Mo (space group Im-3m), jump of one host Mo atom into a neighboring Mo vacancy, 2.73 Å jump with fractional vector 0.5, 0.5, 0.5 by LAK + a wind-force scattering model (remark: the same calculation in r2SCAN missed its lab check; its sign is often wrong in transition metals) → K (= Z*w·ρ, j ∥ jump direction, negative along the electron flow) 64 μΩ·cm